Simulation summary

crystal	space group	system	method	remark	result
lone Sr atom on a substrate-free pristine 1T-HfS$_{2}$ single layer	-	adsorption minimum, periodically repeated 48-atom sheet	HSE06+rVV10 on r2SCAN+rVV10 geometries	the spin state depends on the k-mesh	highest occupied level relative to vacuum on the atom side -3.72 eV; LUMO energy relative to the vacuum level on the atom's side -3.45 eV
α-quartz SiO$_{2}$	P3$_{2}$21	Mg$_{\mathrm{Si}}$-Li$_{\mathrm{i}}$, charge +1, spin 1, about C2 symmetry, nucleus: Li with 4 O at 1.89 to 2.04 Å and 1 Mg at 2.58 Å, part of the defect, 4.06 Å from the atom with the most spin	DD-PBE0 on HSE06 geometries	the ground state is unsure	a$_{iso}$(⁷Li) -0.09 MHz; axial component b of the ⁷Li hyperfine tensor (A∥ = A$_{iso}$ + 2b) 0.32 MHz; ⁷Li quadrupole coupling constant (QCC) -0.15 MHz; Voronoi spin population of the atom 0.000 electrons
rock salt ZnO with Li on 4.17% of the cation sites and B on 4.17% of the cation sites	-	stress-free, one quasi-random Zn44Li2B2O48 cell	r2SCAN+rVV10	-	Bader charge of Zn (average) 1.33 e; Bader charge of B (average) 2.41 e; Bader charge of Li (average) 0.90 e; Bader charge of O (average) -1.36 e
bare NiSi (010) substrate (Pnma axes, b < a, c)	-	I atom (in I2Ti; bonded to Ti, and to Ni of the surface; one of 2 alike) of reacted TiI4 (split into I2Ti (on Ni and Si), I (on Si) and I (on Ni)), coverage 0.89 × 10¹⁴ cm⁻²	r2SCAN+rVV10	the thin slab distorts; the surface is metastable, as it has a lower form; other products may be lower	bond distance R(I–Ti) 2.78 angstrom; adsorbate–substrate bond distance d(I–Ni) 2.75 angstrom; height above the topmost non-hydrogen atom of the adsorbate-free surface 2.5 angstrom
the reaction Ir(hfac)(CO)* → Ir(hfac)* + CO* on Ir(100)	-	hfac: hexafluoroacetylacetonate	harmonic transition-state theory on rev-vdW-DF2	this method missed its lab check on barriers; a bond is so stretched that an adsorbate may be little more than its pieces; the barrier may be far too high, as the path may not begin at the reactant's lowest pose	lg(k$_{fwd}$/s⁻¹) at 200 °C 8.1; lg(k$_{fwd}$/s⁻¹) at 300 °C 8.9; lg(k$_{fwd}$/s⁻¹) at 400 °C 9.5
Si$_{0.5}$Ge$_{0.5}$(100) with OH at each dimer's Si site and H at its Ge site, arranged on alternate sides of the dimer row	-	band of the torsion of CH3 bonded to N (mixed with the skeletal bend at Hf bonded to three N and O; 2 modes per cell) at the reacting site after the step O-H* + Hf(NMe2)4 → O-Hf(NMe2)3* + HNMe2, lateral cell size 1.2 nm²	rev-vdW-DF2	not checked against measurements; one random arrangement of the alloy; the product may have lower forms	absolute IR intensity A per cell (E-field perpendicular to the surface) 0.0 km/mol
θ-Al$_{2}$O$_{3}$	-	Hf$_{\mathrm{Al}}$-Va$_{\mathrm{Al}}$, charge -1, spin 1/2, on the Al site with 4 O at a mean 1.77 Å and the Al site with 6 O at a mean 1.93 Å, about Cs symmetry, nucleus: Al with 6 O at 1.84 to 1.97 Å, part of the defect, 3.48 Å from the atom with the most spin	HSE06	the isotropic part lacks core polarization	smallest-magnitude principal value of the ²⁷Al hyperfine tensor 0.61 MHz; ²⁷Al principal hyperfine constant A$_{ii}$ (middle in magnitude) -0.78 MHz; largest-magnitude principal value of the ²⁷Al hyperfine tensor -0.79 MHz
Rh	Fm$\bar{3}$m	random distribution of Zr on the Rh sublattice, 2.9 for every 100 atomic sites of the perfect crystal	LDA on PBEsol geometries	-	DOS at E$_{F}$ 1.2 states/(eV atom)
monoclinic ZrO$_{2}$	P2$_{1}$/c	Nb$_{\mathrm{Zr}}$-O$_{\mathrm{i}}$, charge 0, spin 1/2, about C1 symmetry, nucleus: O with 1 O at 2.03 Å and 3 Zr at 2.10 to 2.21 Å, 2.03 Å from the atom with the most spin	r2SCAN on HSE06 geometries	this charge is never the stable one; in a test radical the isotropic part was over 25% off the all-electron value	¹⁷O hyperfine coupling (A$_{xx}$ + A$_{yy}$ + A$_{zz}$)/3 -70.3 MHz; ¹⁷O anisotropic HFCC A$_{aniso}$ (A∥ = A$_{iso}$ + 2A_aniso) -66.3 MHz
gaseous Cu(dmae)2	-	name: bis(2-dimethylaminoethoxo)copper	G0W0@ωB97X-D3(BJ)//ωB97X-D3(BJ)	not checked against measurements	negative of the energy of occupied level 7 relative to vacuum, counted from the highest, degenerate levels grouped 9.8 eV; negative of the energy of occupied level 8 relative to vacuum, counted from the highest, degenerate levels grouped 9.8 eV; negative of the energy of occupied level 9 relative to vacuum, counted from the highest, degenerate levels grouped 10.0 eV; negative of the energy of occupied level 10 relative to vacuum, counted from the highest, degenerate levels grouped 10.2 eV; negative of the energy of occupied level 11 relative to vacuum, counted from the highest, degenerate levels grouped 10.5 eV; negative of the energy of occupied level 12 relative to vacuum, counted from the highest, degenerate levels grouped 10.8 eV
otherwise H-saturated Si(110) surface	-	band of the wag of H bonded to B and Ge (mixed with the rock of BH2 bonded to two Ge; twist of BH2 bonded to two Ge; one mode per cell) at the reacting site after the step B2H6(g) → BH3* + BH3(g) (at two bonded surface atoms (bare Ge and bare Ge)), lateral cell size 1.3 nm²	rev-vdW-DF2	the product may have lower forms	harmonic normal-mode frequency 415 1/cm
amorphous In-Zn oxide (In:Zn = 1:2)	-	Zn atom (bonded to 4 O; 2.73 Å from the defect) at an O vacancy holding one H (charge +1; as H on metal; the missing O was bonded to 2 In and 2 Zn; nearest metals Zn at 1.9 Å, In at 2.1 Å, In at 2.2 Å, Zn at 2.7 Å and Zn at 3.4 Å)	LAK on r2SCAN geometries	such values missed their lab check; a learned potential made the glass; includes a lasting rearrangement of the glass	electric quadrupole interaction constant C_Q(⁶⁷Zn) 27.1 MHz
cubic InP	F$\bar{4}$3m	P$_{\mathrm{In}}$-Si$_{\mathrm{In}}$, Q = +2, S = 1/2, point group ~Cs	HSE06	-	total spin population on the In atoms 0.09 electrons; total spin population on the P atoms 0.86 electrons; total spin population on the Si atoms 0.05 electrons
β-Ga$_{2}$O$_{3}$	-	P$_{\mathrm{O}}$ center, oxygen site having 3 gallium neighbours, mean distance 1.91 Å, excess of spin-up over spin-down worth 1 μB at charge +2 and 0 μB at charge +1, charge +1 relaxed to a metastable form	DD-r2SCAN	one charge is never the lowest (negative U); such values missed their lab check	reorganisation energy λ for q = +2, starting at the q = +1 equilibrium geometry 1.24 eV; S$_{HR}$ in charge state +2, from the geometry of charge state +1 38; effective phonon energy at charge +2, +2/+1 configuration coordinate 28 meV; reorganisation energy λ for q = +1, starting at the q = +2 equilibrium geometry 1.27 eV; S$_{HR}$ in charge state +1, from the geometry of charge state +2 36; effective phonon energy at charge +1, +2/+1 configuration coordinate 31 meV
pre-reaction complex of the gas-phase oxidative addition RhCl(CO)$_{2}$ + H$_{2}$S → RhH(SH)Cl(CO)$_{2}$	-	singlet state	ωB97X-D3(BJ)	-	relative entropy at 298 K and 1 bar (vs. separated reactants) -143.3 J/(mol K); Hirshfeld charge of the first reactant fragment -0.23 e
interstitial Si near the interface of SiO2 on Si(001) (model 3)	-	1.0 Å into the amorphous SiO2 from interface 1, bonded to 3 O at charge +2, bonded to 1 H + 3 Si at charge 0	HSE06	one site in one model; one charge is only metastable; the defect moves or rebonds away from this site; this method missed its lab check	energy of the +2/+1 charge transition level above the valence-band maximum of silicon -0.18 eV; E$_{C}$ − E$_{t}$ (+2/+1, Si) 1.31 eV; thermodynamic charge-state transition energy (+2/+1) measured from the valence band top of amorphous SiO$_{2}$ 3.31 eV; separation between the amorphous SiO$_{2}$ conduction-band edge and the +2/+1 trap level, E$_{C}$ − E$_{t}$ 4.17 eV
O vacancy with added S near the interface of SiO$_{2}$ on Si$_{0.75}$Ge$_{0.25}$(001) strained to Si	-	d$_{int}$ = 0.3 Å (in Si$_{0.75}$Ge$_{0.25}$, from interface #1)	HSE06	one site in one model; not checked against measurements	passivation reaction energy (negative if exothermic) exchanging atoms with orthorhombic S8 (Fermi level at mid-gap of Si0.75Ge0.25) -1.84 eV; passivation reaction energy (negative if exothermic) from H2S, releasing H2 (Fermi level at mid-gap of Si0.75Ge0.25) -1.42 eV
the reaction N2* → 2 N* on Si-terminated NbSi2(10-12) precovered with 5.9 N per nm²	-	1.53 nm² cell	rev-vdW-DF2	the surface itself rearranges; counts from the reactant's rearranged layer	TS bond distance of the cleaving N–N bond 1.99 angstrom; magnitude of the TS imaginary frequency with the slab atoms held fixed 350 1/cm; q$_{ads}$(TS), net Bader charge -2.84 e; zero-point energy correction to the forward activation energy -0.05 eV
amorphous indium gallium zinc oxide with an atomic ratio of In:Ga:Zn = 4:1:1	-	O atom (bonded to 3 In; 3.95 Å from the defect) at an O vacancy with one H 4.0 Å away (charge -1; as H on metal; the missing O was bonded to 4 In; the metals nearest to the vacant site are In at 1.7 Å, In at 1.9 Å, In at 2.0 Å, Zn at 3.7 Å and Ga at 3.8 Å)	r2SCAN	not checked against measurements; a learned potential made the glass; metals trap two of the electrons, and in HSE06 such forms are almost never as stable as charge +1; without the cell's charged background, about 0.2 eV higher per unit of positive charge; with the core hole its sign may differ	O 1s binding energy shift in the initial-state approximation, relative to the O mean in the pristine film -0.37 eV; initial-state O 1s core-level binding energy shift relative to the same atom in the defect-free structure -0.08 eV
bare GaN(10-10)	-	ordered monolayer of the thiol C4H10S (R-SH → RS* + H*, R = butyl, H* on a surface anion), 3.04 molecules per nm², 1 per cell	r2SCAN+rVV10 on rev-vdW-DF2 geometries	not checked against measurements	per-molecule reaction energy ΔE$_{r}$ (from the uncoated surface and gaseous reactant, ΔE$_{r}$ < 0 favorable) -3.25 eV
the gas-phase dissociation nacnac → CH3NC(CH3)CHC(CH3)NCH2 + H	-	parent molecule: the neutral radical of the N,N'-dimethyl-2,4-pentanediiminato ligand	CCSD(T)//ωB97X-D3(BJ)	not checked against measurements	bond cleavage energy at 0 K 1.98 eV
bare RuAl(110)	-	ordered monolayer of the phosphonic acid C7H9O3P (R-PO(OH)2 → RPO3H* + ½ H2, R = benzyl), 3.19 molecules per nm², 2 per cell	optB88-vdW on rev-vdW-DF2 geometries	not checked against measurements; r2SCAN+rVV10's magnetism here may be an artefact	per-molecule reaction energy ΔE$_{r}$ (from the uncoated surface and gaseous reactant, ΔE$_{r}$ < 0 favorable) -2.63 eV
H-decorated V_N near the interface between SiO$_{2}$ and the polar Al$_{0.25}$Ga$_{0.75}$N surfaces	-	interface 1: metal-face Al$_{0.25}$Ga$_{0.75}$N(0001)/SiO$_{2}$, 1.3 Å into Al$_{0.25}$Ga$_{0.75}$N	HSE06	one site in one model; its depth differs with its charge	M$_{tot}$ (spin) for charge state -1 1 μ_B; d(H–Al), shortest bond of the H atom, q = -1 1.539 angstrom; Q(H) from IAO analysis, charge state -1 -0.14 e; largest Hirshfeld-projected spin on any one atom, an Ga atom, charge state -1 0.43 μ_B
adsorbed magnesium cluster of 3 atoms on clean AlN(10$\bar{1}$0)	-	most favorable adsorption geometry found, cluster unreacted with the surface	r2SCAN+rVV10	this method missed its lab check; the program warned about an electronic state	binding energy of one atom to the rest of the adsorbed cluster, relative to an isolated adatom (positive if bound) -0.01 eV
cassiterite (SnO$_{2}$)	-	Cr$_{\mathrm{Sn}}$ center, charge-neutral, N↑ − N↓ = 2	r2SCAN	-	Cr off-site displacement Δr 0.00 angstrom
gas-phase ion-pair formation e⁻ + TiEt4 → TiEt3⁺ (rearranged) + C2H5⁻ + e⁻	-	-	ωB97M-V//ωB97X-D3(BJ)	not checked against measurements	minimum energy thermochemically required for the reaction at 0 K 8.24 eV
interstitial Fe atom in fluorinated silicate glass (SiOF) containing 7% F	-	mean over the most stable site of each cell	r2SCAN+rVV10 on r2SCAN geometries	not checked against measurements; the glass is a bond-switching model	trap level E$_{t}$ − E$_{v}$ (+/2+) 2.46 eV; trap level E$_{t}$ − E$_{v}$ (0/+) 3.84 eV; trap level E$_{t}$ − E$_{v}$ (−/0) 5.24 eV
solution-phase equilibrium C$_{2}$H$_{3}$N$_{3}$ + [Pb(C$_{2}$H$_{3}$N$_{3}$)(H$_{2}$O)$_{5}$]²⁺ ⇌ [Pb(C$_{2}$H$_{3}$N$_{3}$)$_{2}$(H$_{2}$O)$_{3}$]²⁺ + 2 H$_{2}$O (solvent: water)	-	ligand, in any protonation state: 1,2,4-triazole	DLPNO-CCSD(T)/CBS//B3LYP-D4 plus ωB97M-V/SMD solvation with no outer waters	the same calculation in ωB97M-V/SMD missed its lab check; the method's mean absolute error on like measurements is 9.5 log units	decadic logarithm of the complexation constant at 25 °C -0.1
bare Ag(111)	-	ordered monolayer of the carboxylic acid C3H6O2 (R-COOH → RCOO* + ½ H2, R = ethyl), 4.63 molecules per nm², 1 per cell	rev-vdW-DF2	not checked against measurements	per-molecule reaction energy ΔE$_{r}$ (from the uncoated surface and gaseous reactant, ΔE$_{r}$ < 0 favorable) -0.38 eV; monolayer formation energy per unit area from the uncoated surface and the gas (negative if favourable) -1.8 eV/nm²; φ (uncoated substrate) 4.77 eV
transition structure for PtH(CH$_{2}$CHCH$_{2}$)$_{2}$(SiCl$_{3}$) formation from Pt(CH$_{2}$CHCH$_{2}$)$_{2}$ and SiHCl$_{3}$ by gas-phase oxidative addition	-	singlet reaction channel	ωB97X-D3(BJ)	-	magnitude of the imaginary wavenumber 110 1/cm; Hirshfeld charge of the first reactant fragment 0.07 e
bare Mo(110) surface	-	band of the symmetric Mo-C stretch of C bonded to three Mo and O (one mode per cell) at the reacting site after the step W(CO)6 → W(CO)5* + CO*, lateral cell size 1.1 nm²	r2SCAN+rVV10	the product may have lower forms	d$_{avg}$ of the bonds involved in the stretching mode 2.106 angstrom; Cartesian interatomic force constant along the bond 9.7 eV/Å²; relative contribution of the named vibration to the band 68 %
hydroxylated monoclinic HfO2(-111), with 2.3 terminal OH and 2.3 bridging OH per nm²	-	band of the Hf-O stretch of O bonded to Hf and Si (mixed with the bend of SiH bonded to Hf and two O; the lower in wavenumber of 2 such; one mode per cell) at the reacting site after the step O-H* + SiH3(NSi2H6) → O-SiH3* + disilazane, 1.3 nm² cell	r2SCAN+rVV10	such values missed their lab check in r2SCAN+rVV10; the product may have lower forms; less sure, as it couples to atoms that were held	harmonic normal-mode frequency 451 1/cm; harmonic band position after H → D exchange 383 1/cm